DFT results

When a Zn atom (bonded to 4 O; 3.86 Å from the defect) at interstitial H (charge -1; as a hydroxyl; nearest metals Zn at 2.5 Å, In at 2.9 Å, Ga at 3.3 Å, Ga at 3.4 Å and Zn at 3.6 Å) in low-density a-InGaZnO4 (ρ = 4.75 g/cm³) is calculated with HSE06 on r²SCAN geometries (remark: such values missed their lab check; a learned potential made the glass; it may ionize in a larger cell; metals trap two of the electrons, and in HSE06 such forms are almost never as stable as charge +1), the ⁶⁷Zn quadrupole coupling constant (C_Q) is 10.6 MHz.